Within HSE, selenium at the oxygen position in m-HfO2 (charge +1, spin 1/2, on the O site with 3 Hf at a mean 2.08 Å, about C1 symmetry, nucleus: O with 4 Hf at 2.17 to 2.27 Å, 2.81 Å from the atom with the most spin) (remark: this charge is never the stable one) is found to have a ¹⁷O A-tensor eigenvalue of smallest magnitude of -17.1 MHz, an oxygen-17 hyperfine interaction tensor eigenvalue with the middle absolute value of -17.1 MHz, a largest-magnitude principal value of the ¹⁷O hyperfine tensor of -45.6 MHz and an A_iso^core(¹⁷O) of 7.74 MHz.
Within HSE, chlorine at the oxygen position next to lanthanum at the aluminum position in α-Al2O3 (R-3c, no. 167) (charge 0, spin 1/2, about C1 symmetry, nucleus: O with 4 Al at 1.80 to 1.99 Å, 3.34 Å from the atom with the most spin) (remark: this charge is never the stable one) is found to have a ¹⁷O A-tensor eigenvalue of smallest magnitude of -169 MHz, an oxygen-17 hyperfine interaction tensor eigenvalue with the middle absolute value of -169 MHz, a largest-magnitude principal value of the ¹⁷O hyperfine tensor of -195 MHz and an A_iso^core(¹⁷O) of 3.83 MHz.
Within HSE, technetium at the zirconium position in monoclinic ZrO2 (charge -1, spin 1, about C1 symmetry, nucleus: O with 2 Zr at 2.00 to 2.13 Å and 1 Tc at 2.02 Å, 2.02 Å from the atom with the most spin) is found to have a ¹⁷O A-tensor eigenvalue of smallest magnitude of 2.15 MHz, an oxygen-17 hyperfine interaction tensor eigenvalue with the middle absolute value of 3.91 MHz, a largest-magnitude principal value of the ¹⁷O hyperfine tensor of -5.45 MHz and an A_iso^core(¹⁷O) of 1.14 MHz.
Nb on Ga's site in beta-Ga2O3 (C2/m) (charge +1, spin 1/2, on the Ga site with 6 O at a mean 2.00 Å, about Cs symmetry, nucleus: O with 2 Ga at 1.85 to 1.97 Å and 1 Nb at 2.00 Å, 2.0 Å from the atom with the most spin, mean of 2 alike) was studied in HSE, where its ¹⁷O A-tensor eigenvalue of smallest magnitude equals -4.89 MHz, its oxygen-17 hyperfine interaction tensor eigenvalue with the middle absolute value equals 7.86 MHz, its largest-magnitude principal value of the ¹⁷O hyperfine tensor equals 10.3 MHz and its A_iso^core(¹⁷O) equals 0.88 MHz.